Computed values

Task: estimate the r2SCAN result for tetragonal KSr2Ir6Si2As4 (I4/mmm).
Answer: volume 20.0 Å³ per atom

Task: estimate the HSE06 result for tetragonal Ac2MgO4 (I4/mmm).
Answer: volume 16.0 Å³ per atom

Q: What does r2SCAN give for hexagonal CsW9N12 (P-62m)?
A: The volume is 13.1 Å³ per atom.

Task: estimate the r2SCAN result for orthorhombic BaLuCuSe3 (Pnma).
Answer: volume 26.1 Å³ per atom

Q: What does r2SCAN give for orthorhombic KTa3O8 (Cmcm)?
A: The volume is 15.1 Å³ per atom.

Q: What does HSE06 give for orthorhombic MgSn2S3 (Pnma)?
A: The volume is 26.1 Å³ per atom.

Task: estimate the r2SCAN+rVV10 result for triclinic In11GaGe6Te36 (P1) (spin-unpolarized).
Answer: volume 37.5 Å³ per atom

Task: estimate the r2SCAN result for Ni17O16 (R3m).
Answer: volume 9.3 Å³ per atom